r2SCAN predicts that Ca5La3Se8 in R-3m has a net magnetic moment μ of 0.00 Bohr magnetons per atom.

r2SCAN gives GaGeSm in P3m1, #156 (remark: 4f moments left out) a net magnetic moment μ of 0.00 Bohr magnetons per atom.

r2SCAN gives Se₄Ti₃ in P6₃/m, #176 a net magnetic moment μ of 0.01 Bohr magnetons per atom.

r2SCAN gives CHfNZr in R3m, #160 a net magnetic moment μ of 0.00 Bohr magnetons per atom.

r2SCAN predicts that CuOZr₃ in Cmcm, #63 has a net magnetic moment μ of 0.00 Bohr magnetons per atom.

r2SCAN gives Cs₃H₅Mn in I4/mcm, #140 a net magnetic moment μ of 0.00 Bohr magnetons per atom.

HSE06 predicts that Al₂O₅Sn in Pnnm, #58 has a net magnetic moment μ of 0.00 Bohr magnetons per atom.

r2SCAN predicts that BaO₄Sc₂ in C2/c, #15 has a net magnetic moment μ of 0.00 Bohr magnetons per atom.